When NiSi0.5Ge0.5(10-1) contact on Si0.5Ge0.5(111) with Ga at the Ge or Si site of the interface (incorporated dose: 0.94x10^14 at/cm2) is calculated with r²SCAN (remark: an idealized interface; this method failed its lab check), the energy to transfer the dopant from the Si0.5Ge0.5 interior to the interface is -0.85 eV, the energy to transfer the dopant from the NiSi0.5Ge0.5 interior to the interface is -0.22 eV and the ΔΦ_Bn (doped − undoped) is 0.06 eV.
We ran r²SCAN on Cl as an interstitial at the interface of NiSi2(110) on Si(110) (1.59×10¹⁴ per cm²) (remark: another sort of site lies lower; an idealized interface; this method failed its lab check) and found that its impurity energy at the interface relative to the Si interior is -0.76 eV, its energy to transfer the dopant from the NiSi2 interior to the interface is -3.52 eV, its energy to move the dopant from the silicon interior to the NiSi2 interior is 2.75 eV and its ΔΦ_Bn (doped − undoped) is 0.10 eV.
We ran r²SCAN on CoSi2(001)/Si(001) interface, sevenfold-coordinated structure, with La substituted for Co (incorporated dose: 0.84x10^14 at/cm2) (remark: another sort of site lies lower; the contact is strongly strained; an idealized interface; this method failed its lab check) and found that its energy to transfer the dopant from the CoSi2 interior to the interface is -5.19 eV.
We ran r²SCAN on the In-for-Al or In-for-Ga substitution at the heterointerface of AlAs on (001)-oriented GaAs (incorporated dose: 1.56x10^14 at/cm2) and found that its energy to transfer the dopant from the GaAs interior to the interface is -0.05 eV, its energy to transfer the dopant from the AlAs interior to the interface is 0.01 eV, its partition energy in AlAs relative to GaAs is -0.07 eV and its change in band lineup (AlAs minus GaAs) is 0.01 eV.
We ran HSE on SiO2/Si(111):Al_Si, interface site, abrupt model (incorporated dose: 1.95x10^14 at/cm2) (remark: a nearly equal site gives another shift; this method puts another site lower; a lone dopant may differ; an idealized interface; this method failed its lab check) and found that its impurity energy at the interface relative to the Si interior is -0.64 eV.
When substitutional Ni on the Ti site at the C54-TiSi2(311)/Si(111) interface (incorporated dose: 1.3x10^14 at/cm2) is calculated with HSE (remark: another sort of site lies lower; the contact is strongly strained; an idealized interface; the same calculation in r2SCAN failed its lab check), the segregation energy from bulk C54-TiSi2 is -1.51 eV.
When PdGe(001)/Ge(111) interface with P substituted for Ge (incorporated dose: 1.2x10^14 at/cm2) is calculated with HSE (remark: the reference site may not be converged; an idealized interface; the same calculation in r2SCAN failed its lab check), the impurity energy at the interface relative to the Ge interior is -1.15 eV, the energy to transfer the dopant from the PdGe interior to the interface is -0.80 eV and the energy to move the dopant from the germanium interior to the PdGe interior is -0.35 eV.
We ran r²SCAN on Pt impurity at the Co site of the CoSi2(110)/Si(110) heterointerface (incorporated dose: 1.59x10^14 at/cm2) (remark: the contact is strongly strained; an idealized interface; this method failed its lab check) and found that its energy to transfer the dopant from the CoSi2 interior to the interface is -0.14 eV.
We ran r²SCAN on B_Si substitutional impurity at the NiSi2(110)∥Si(110) interface (incorporated dose: 1.59x10^14 at/cm2) (remark: a nearly equal site gives another shift; the reference site may not be converged; an idealized interface; this method failed its lab check) and found that its impurity energy at the interface relative to the Si interior is -0.63 eV, its energy to transfer the dopant from the NiSi2 interior to the interface is -1.18 eV and its energy to move the dopant from the silicon interior to the NiSi2 interior is 0.55 eV.
We ran r²SCAN on Pt substituting for Ti at the TiSi(101)/Si(001) interface (incorporated dose: 0.84x10^14 at/cm2) (remark: another sort of site lies lower; an idealized interface; this method failed its lab check) and found that its energy to transfer the dopant from the TiSi interior to the interface is -0.46 eV and its ΔΦ_Bn (doped − undoped) is 0.00 eV.
When the N-for-As or N-for-P substitution at the heterointerface of In0.5Al0.5As on (001)-oriented InP (incorporated dose: 1.43x10^14 at/cm2) is calculated with HSE, the energy to transfer the dopant from the InP interior to the interface is -0.32 eV, the energy to transfer the dopant from the In0.5Al0.5As interior to the interface is 0.24 eV, the partition energy in In0.5Al0.5As relative to InP is -0.56 eV and the change in band lineup (In0.5Al0.5As minus InP) is -0.01 eV.
When Pt(001) contact on GaN(0001) with N replaced by C at the interface (incorporated dose: 0.71x10^14 at/cm2) is calculated with r²SCAN (remark: the reference site may not be converged; an idealized interface; this method failed its lab check on Si and Ge), the energy to transfer the dopant from the GaN interior to the interface is -0.66 eV.